DFT results

Q: What does r2SCAN+rVV10 shifted to the HSE06 gap give for C₁₅H₁₁NO₂ (space group P2₁, monoclinic)?
A: The refractive index at 589 nm normal to the ab plane is 1.83, the refractive index n_b at 589 nm is 1.90 and the refractive index along the a axis at 589 nm is 1.99.

Task: estimate the r2SCAN+rVV10 shifted to the HSE06 gap result for AgLaTe₂ (space group Amm2, orthorhombic).
Answer: refractive index along the a axis at 589 nm 3.63, refractive index n_b at 589 nm 3.61 and c-axis refractive index at 589 nm 3.42

Q: What does r2SCAN+rVV10 shifted to the HSE06 gap give for C₉H₈Br₂O (space group P2₁/c, monoclinic)?
A: The refractive index n_b at 589 nm is 1.82, the n (λ = 589 nm, E nearly ⊥ ab) is 1.84 and the index of refraction at 589 nm along a principal axis tilted 3° from a is 1.87.

Q: What does r2SCAN+rVV10 shifted to the HSE06 gap give for CdMgSe₂ (space group P3m1, trigonal)?
A: The n(E ⊥ c) at 589 nm is 2.73 and the c-axis refractive index at 589 nm is 2.92.

Q: What does r2SCAN+rVV10 shifted to the HSE06 gap give for C14H9BrN2O2 (space group P21)?
A: The principal refractive index at 589 nm (axis inclined 12° to c) is 1.89, the refractive index n_b at 589 nm is 1.96 and the index of refraction at 589 nm along a principal axis tilted 20° from a is 1.99.

Q: What does r2SCAN shifted to the HSE06 gap give for RbGd2CuSeS3 (space group Cmcm)?
A: The refractive index along the a axis at 589 nm is 2.62, the refractive index n_b at 589 nm is 2.52 and the c-axis refractive index at 589 nm is 2.77.

Q: What does r2SCAN shifted to the HSE06 gap give for CuAgLiCl₄ (space group Imma, orthorhombic)?
A: The refractive index along the a axis at 589 nm is 2.64, the refractive index n_b at 589 nm is 2.30 and the c-axis refractive index at 589 nm is 2.53.

Task: estimate the r2SCAN shifted to the HSE06 gap result for SrF3 (space group P21/m).
Answer: refractive index at 589 nm normal to the ab plane 1.45, refractive index n_b at 589 nm 1.46 and refractive index along the a axis at 589 nm 2.22

Task: estimate the r2SCAN+rVV10 shifted to the HSE06 gap result for C₂₀H₁₀CoN₁₂ (space group P-1, triclinic).
Answer: principal refractive index at 589 nm (axis inclined 33° to c) 1.64, index of refraction at 589 nm along a principal axis tilted 46° from a 1.77 and refractive index at 589 nm in a direction 24° from the b axis 1.95

Task: estimate the r2SCAN+rVV10 shifted to the HSE06 gap result for Ac₂KCl₇ (space group R-3m, rhombohedral).
Answer: n(E ⊥ c) at 589 nm 1.74 and c-axis refractive index at 589 nm 1.76

Q: What does r2SCAN shifted to the HSE06 gap give for HfNb4S8 (space group P63/mmc)?
A: The n(E ⊥ c) at 589 nm is 4.53 and the c-axis refractive index at 589 nm is 3.66.

Task: estimate the r2SCAN shifted to the HSE06 gap result for V₂Nb₂BaO₁₁ (space group R-3m, rhombohedral).
Answer: n(E ⊥ c) at 589 nm 2.16 and c-axis refractive index at 589 nm 2.15